Calculated properties

Within r2SCAN with HSE06 band edges, a native Cu interstitial (Cuᵢ) in sulvanite-type copper niobium sulfide is found to have an unpaired-spin count for q = +1 of 0.00 and an unpaired-spin count for q = 0 of 1.